DFT results

## 4H-silicon carbide, H–vacancy defect pair (H(i)–Vac(Si)), 4H polytype, charge -1, spin 1, on the hexagonal site of Si, about C3v symmetry, nucleus: C with 3 Si at 1.83 Å, with the most spin, mean of 3 alike
r²SCAN on HSE06 geometries results
local spin population from Voronoi analysis: 0.516 electrons

## tetragonal (P42/nmc) Hf0.5Zr0.5O2 doped with 18.8 at.% Si (cation basis), cell and ions relaxed to zero stress, single Hf13Zr13Si6O64 SQS cell
LDA results
remark: the same calculation in r2SCAN+rVV10 missed its lab check; the tetragonal cell is distorted, and is tetragonal only on average; the cell is held, and may deform if free
mean static relative permittivity at constant strain: 25.3
smallest principal component of the clamped static dielectric tensor: 19.8
intermediate principal low-frequency dielectric constant at constant strain, ionic plus electronic: 24.5
ε_max^S (static, largest principal value): 31.5

## Ru(tmm)(CO)2* dissociation to Ru(CO)2* + tmm* on the (10-15) facet of ruthenium, tmm: trimethylenemethane
RPBE//rev-vdW-DF2 results
remark: this method puts whole depositions too far uphill
reaction energy with each species adsorbed separately: -0.44 eV

## Al(CH3)3Cl* → Al(CH3)2Cl* + CH3* on Co(0001)
harmonic transition-state theory on RPBE//rev-vdW-DF2 results
remark: a bond is so stretched that an adsorbate may be little more than its pieces; a reactant or product has no intact minimum
log10 k_fwd (s⁻¹) at 200 °C: 12.3
log10 k_fwd (s⁻¹) at 300 °C: 12.3
log10 k_fwd (s⁻¹) at 400 °C: 12.3

## bare m-HfO2(-111) surface, ordered monolayer of the thiol C18H38S (R-SH → RS* + H*, R = octadecyl, H* on a surface anion), 2.29 × 10¹⁴ molecules/cm², 1 per cell
optB88-vdW on rev-vdW-DF2 geometries results
remark: not checked against measurements
ΔE_rxn per molecule (vs uncoated surface + gas, negative if favourable): -3.63 eV

## reaction Rh(Me-amd)(CO)2(g) + 3 SiH2Cl2(g) → RhSi(s) + 2 SiHCl3(g) + CH3NCCH2(g) + HCN(g) + 2 CO(g) + 7/2 H2(g), Me-amd: N,N'-dimethylacetamidinate
r²SCAN+rVV10//rev-vdW-DF2 results
remark: this method missed its lab check, putting depositions too far uphill
ZPE-uncorrected reaction energy (electronic energies only): 3.08 eV
reaction free energy at 200 °C with each gas at 1 bar: -0.95 eV
reaction free energy at 300 °C with each gas at 1 bar: -1.65 eV
reaction free energy at 400 °C with each gas at 1 bar: -2.35 eV

## diamond cubic silicon, Ta interstitial (Ta(i)), charge +1, spin 1, about C3v symmetry, nucleus: Si with 4 Si at 2.33 to 2.46 Å and 1 Ta at 2.44 Å, 2.44 Å from the atom with the most spin
DD-PBE0 on HSE06 geometries results
remark: the ground state is unsure; sensitive to the k-mesh; the isotropic part lacks core polarization
Fermi-contact hyperfine coupling a for silicon-29: 7.27 MHz
axial component b of the ²⁹Si hyperfine tensor (A∥ = a + 2b): 0.16 MHz

## the transition state of the gas-phase reaction Hf(CH3O)3Cp + Si(NH2)4 → Hf(CH3O)3(NH2) + Si(NH2)3(cyclo[CHCHCHCHCH]), singlet path, step 2 of 2; second reactant: a molecular model of an amino group; surface modeled: silicon nitride
ωB97X-D3(BJ) results
remark: another of the model's groups binds in the highest saddle, which may lie too low
Hf–C distance (bond broken in the reaction): 3.09 Å
MBO of the Hf–C bond that breaks in the reaction: 0.22
Si–N distance (bond broken in the reaction): 2.94 Å
MBO of the Si–N bond that breaks in the reaction: 0.09
r_Hf–N (bond formed during the reaction): 2.14 Å
Mayer bond index of the Hf-N bond that the reaction creates: 0.88

## clean (101) face of TiO2 in the anatase structure, surface Ti atom (bonded to 5 O, and to O of the adsorbate; 0.7 Å below the adsorbate-free surface's top heavy atom; one of 2 alike) beside reacted hexafluoroacetylacetone (enol) (split into C5HF6O2 (on Ti) and H (on O)), adsorbed at a surface density of 0.86 × 10¹⁴ per cm²
HSE06 ΔSCF on r²SCAN+rVV10 geometries results
remark: its lab check passed, but had no case like this; other products may be lower; less sure, as electrons probably drifted into a level that the hole pulls down; less sure for a transition metal in a compound
Ti 2p3/2 BE shift from the substrate signal: -0.02 eV

## Re2Al (I4/mmm), 0.2 at.% excess Re
PBEsol + transition-state theory with r²SCAN vibrations results
remark: the same calculation in r2SCAN missed its lab check on diffusion in compounds; a lower path may exist
activation energy for net-transport (non-tracer) diffusion of Re along the c axis at 300 °C: 6.51 eV
lg D of Re parallel to c at 100 °C, mass-transport diffusivity rather than tracer diffusivity, D in cm² s⁻¹: -88.4
lg D of Re parallel to c at 300 °C, mass-transport diffusivity rather than tracer diffusivity, D in cm² s⁻¹: -58.0
lg D of Re parallel to c at 400 °C, mass-transport diffusivity rather than tracer diffusivity, D in cm² s⁻¹: -49.4

## MoH(CO)3* → MoH(CO)2* + CO* on Mo(110)
rev-vdW-DF2 results
TS Mo···C distance (bond cleavage): 2.84 Å
abs(ν_imag) at the TS, rigid slab: 49 cm⁻¹
net Bader charge of the adsorbate at the transition state: -2.87 e
zero-point energy correction to the forward activation energy: -0.01 eV

## *CH3C(O)CHCCHCH + *O → *CH3C(O)CHCCHC + *OH on Ir(111)
optB88-vdW//rev-vdW-DF2 results
remark: the same calculation in rev-vdW-DF2 missed its lab check
barrier height from the separately adsorbed reactants: 1.34 eV

## AlN(10-10), with one NH2 on each top Al and one H on each top N, after adsorbing 4.3 HF per nm², surface area of 0.93 nm² per cell
r²SCAN+rVV10 results
remark: from a provisional projection
mean F-Al ICOHP for added F bonded to 1 Al: -7.04 eV
avg. F-Al bond order from ICOBI, added F on 1 Al: 0.55

## cubic boron nitride, N-on-B antisite (N(B)), charge 0, atom: B with 4 N at 1.46 to 1.59 Å, 2.9 Å from the defect
r²SCAN ΔSCF results
remark: such values missed their lab check, which had only other elements
ΔE_B(B 1s) relative to the perfect crystal: -0.71 eV
initial-state contribution to the B 1s core-level shift relative to the perfect crystal: -0.75 eV
screening contribution to the B 1s binding-energy shift with respect to the pristine crystal: 0.04 eV

## Al7ScN8 (#8), Si atom occupying a N lattice site (Si(N)), ordered compound, not a random alloy, Wyckoff site 2a, 4 × Al at d_avg = 1.94 Å
r²SCAN with HSE06 band edges results
remark: this method missed its lab check
upper limit of the stable charge-state range: 5 e
lowest stable charge state q: -1 e

## gaseous InF(OH)2, name: fluorodihydroxoindium
B2GP-PLYP-D3(BJ)//ωB97X-D3(BJ) results
remark: not checked against measurements
vertical IE: 11.72 eV
adiabatic ionisation potential (AIP): 10.71 eV
electron affinity at the fixed neutral geometry: 0.73 eV
adiabatic electron affinity: 1.64 eV
anion vertical detachment energy: 2.82 eV

## two-atom system of uncharged Na and Se in free space, lowest-energy state found, classical scattering from the repulsive branch, Se incident on Na at rest, as a function of laboratory energy
scalar-relativistic r²SCAN results
remark: not checked against measurements
nuclear stopping power per unit atomic number density at 444 eV: 459 eV Å²
nuclear stopping power per unit atomic number density at 1331 eV: 810 eV Å²
nuclear stopping power per unit atomic number density at 4435 eV: 1330 eV Å²
nuclear stopping power per unit atomic number density at 13305 eV: 1810 eV Å²

## Ca-substituted wurtzite ZnO (8.33% cation-site substitution), fully relaxed, one Zn44Ca4O48 SQS, uniform switching through the layered hexagonal (P6_3/mmc) structure
r²SCAN+rVV10 results
mean anion travel with respect to the cation sublattice: 1.213 Å
path-averaged Z* per anion: -2.00 e

## amorphous InGaZnO_x (In/Ga/Zn molar ratio 1/3/6), Zn atom (bonded to 4 O; 3.62 Å from the defect) at an O vacancy holding one H (charge +1; as H on metal; the missing O was bonded to 2 Ga and 1 Zn; nearest metals Ga at 1.8 Å, Zn at 2.3 Å, Ga at 2.3 Å, Zn at 3.1 Å and Ga at 3.1 Å)
LAK on r²SCAN geometries results
remark: such values missed their lab check; a learned potential made the glass; the sign means little, as η is near 1
QCC C_Q for Zn-67: 18.7 MHz

## single HCl molecule on suspended graphene with a one-ring hexavacancy whose 6 edge carbons are substituted by oxygen, at the top of the permeation barrier
r²SCAN+rVV10 results
Cl-H bond length in the molecule: 1.279 Å
pore widening, taken as the average in-plane shift of the nearest atoms away from the guest: 0.03 Å
largest shift in position of a sheet atom: 0.03 Å
sheet deformation energy: 0.05 eV
magnetic moment from the integrated net spin density: 0.00 μ_B

## Ge-terminated Si(001)-(2×1), clean apart from the reaction site, with Ge as the top atomic layer, reaction GaCH3* → Ga* + CH3* (decomposition of an adsorbed fragment; the group's CH3 moves to a surface Ge atom that is two bonds from its site) bridging the two atoms of one dimer (Ge and Ge), A = 2.36 nm² per surface cell
transition-state theory on rev-vdW-DF2//r²SCAN+rVV10 results
remark: r2SCAN+rVV10 missed its lab check on barriers; the surface rearranged as it relaxed
log10 of the rate constant in s⁻¹ from the start of the path at 400 °C: 6.8
log10 of the rate constant in s⁻¹ from the start of the path at 600 °C: 8.2
log10 of the rate constant in s⁻¹ from the start of the path at 800 °C: 9.0
log10 of the rate constant in s⁻¹ from the start of the path at 1000 °C: 9.6

## vacancy-compensated Mg-doped Pca2₁ ZrO2, Mg on 3.12% of cation sites and vacancies on 1.56% of O sites, fully relaxed, one Zr31MgO63 SQS, uniform shift-across (SA) switching path through Pbcm, O passing through the cation planes
HSE06 on r²SCAN+rVV10 geometries results
calculated E_g (at the transition state): 4.9 eV

## aqueous conversion of [Co(C7H6N2)(H2O)5]²⁺ (octahedral, quartet, ligand bound by 1 ring N, protonated at ring N) to [Co(C7H6N2)(H2O)4]²⁺ (trigonal bipyramidal, quartet, ligand bound by 1 ring N, protonated at ring N), balanced by liquid water; ligand, in any protonation state: benzimidazole
r²SCAN-D4/SMD//B3LYP-D4 with no outer waters results
remark: not checked against measurements
standard Gibbs energy difference (products − reactants) at 25 °C: 20.2 kJ mol⁻¹

## Rh substituting for Al at the Σ5 (310)[001] symmetric tilt grain boundary in CsCl-type RhAl, substituting for Al 1.3 Å from the boundary plane, one antisite atom per 0.84 nm²
r2SCAN results
remark: not checked against measurements
energy of the segregated solute minus that of the solute on a substitutional site in bulk RhAl: -1.03 eV